Calculated properties

According to r2SCAN+D4, SnAsTe3 [R3m] has a magnetization M of 0.00 Bohr magnetons per atom.

At the DFT (r2SCAN) level, YPtP [P-6m2] shows a magnetization M of 0.00 Bohr magnetons per atom.